a-TiO₂ with an OH site density of 4.1 sites/nm², bis(ethylcyclopentadienyl)ruthenium adsorbed on a full inhibitor layer of bis(dimethylamino)dimethylsilane (bound by SiMe2(NMe2)2 + H* → SiC4H12N* + C2H7N; 2.0 per nm²), less one molecule per cell,, 1.46 nm² slab cell, gas phase at 10 Pa by transition-state theory on optB88-vdW//r2SCAN+rVV10 (remark: not checked against measurements; one patch of a glass that a learned potential made; with estimated vibrations) → base-10 logarithm of the equilibrium fractional coverage of the intact adsorbate at 250 °C, without reactions -3.0
OH-terminated a-WO₃ (4.1 OH/nm²) as a model for tungsten native oxide, butanal adsorbed, 1.46 nm² slab cell, gas phase at 10 Pa by transition-state theory on r2SCAN+rVV10 (remark: not checked against measurements; one patch of a glass that a learned potential made) → base-10 logarithm of the equilibrium fractional coverage of the intact adsorbate at 250 °C, without reactions -3.7
a-Al₂O₃ with an OH site density of 7.2 sites/nm², HfCl4 adsorbed on a full inhibitor layer of acetic acid (bound by AcOH + OH* → C2H3O2* + H2O; 5.4 per nm²), less one molecule per cell,, 1.11 nm² slab cell, gas phase at 10 Pa by transition-state theory on HSE06-D3(BJ)//r2SCAN+rVV10 (remark: not checked against measurements; one patch of a glass that a learned potential made; the reference layer relaxed to a lower form; the slab has a lower form; with estimated vibrations) → base-10 logarithm of the equilibrium fractional coverage of the intact adsorbate at 250 °C, without reactions 0.0
a-HfO₂ with an OH site density of 6.7 sites/nm², tetrakis(dimethylamido)hafnium adsorbed on a full inhibitor layer of hexamethyldisilazane (bound by SiMe3(NHSiMe3) + H* → SiC3H9* + SiC3H11N; 2.5 per nm²), 1.19 nm² slab cell, gas phase at 10 Pa by transition-state theory on optB88-vdW//r2SCAN+rVV10 (remark: not checked against measurements; one patch of a glass that a learned potential made; with estimated vibrations) → base-10 logarithm of the equilibrium fractional coverage of the intact adsorbate at 250 °C, without reactions -5.7
a-SiO₂ with an OH site density of 4.1 sites/nm², tetrakis(ethylmethylamido)hafnium adsorbed on a full inhibitor layer of butylphosphonic acid (bound by BuPO3H2 + OH* → PC4H10O3* + H2O; 3.4 per nm²), less one molecule per cell,, 1.45 nm² slab cell, gas phase at 10 Pa by transition-state theory on optB88-vdW//r2SCAN+rVV10 (remark: not checked against measurements; one patch of a glass that a learned potential made; the slab has a lower form; with estimated vibrations) → base-10 logarithm of the equilibrium fractional coverage of the intact adsorbate at 250 °C, without reactions -1.5
bare Ru(0001) slab, HfI4 adsorbed on a full inhibitor layer of butanethiol (bound by BuSH → C4H9S* + ½ H2; 5.7 per nm²), 1.57 nm² slab cell, gas phase at 10 Pa by transition-state theory on rev-vdW-DF2//r2SCAN+rVV10 (remark: not checked against measurements; with estimated vibrations) → base-10 logarithm of the equilibrium fractional coverage of the intact adsorbate at 250 °C, without reactions -11.0
clean (100) surface of TiN, SiH3(NSi2H6) adsorbed, 1.16 nm² slab cell, gas phase at 10 Pa by transition-state theory on optB88-vdW//r2SCAN+rVV10 (remark: not checked against measurements) → base-10 logarithm of the equilibrium fractional coverage of the intact adsorbate at 250 °C, without reactions -1.6
amorphous Si₃N₄ with surface densities of 4.3 NH₂ and 4.3 NH per nm², tricarbonyl(trimethylenemethane)ruthenium adsorbed on a full inhibitor layer of butanal (bound by butanal → C4H8O*; 0.9 per nm²), 1.16 nm² slab cell, gas phase at 10 Pa by transition-state theory on HSE06-D3(BJ)//r2SCAN+rVV10 (remark: not checked against measurements; one patch of a glass that a learned potential made; the slab has a lower form; with estimated vibrations) → base-10 logarithm of the equilibrium fractional coverage of the intact adsorbate at 250 °C, without reactions -6.6